DFT results

Calculations on Hg3Ta2O2F8 in P-1 with r2SCAN+rVV10 yield a magnetic moment per atom of 0.00 Bohr magnetons per atom.
With DFT (r2SCAN), we obtain for ScAsS in P4/nmm a magnetic moment per atom of 0.00 Bohr magnetons per atom.
With DFT (r2SCAN), we obtain for CsCd4Sb3 in P4/mmm a magnetic moment per atom of 0.00 Bohr magnetons per atom.
Calculations on Li2Mg2TeO6 in C2/m with DFT (r2SCAN) yield a magnetic moment per atom of 0.00 Bohr magnetons per atom.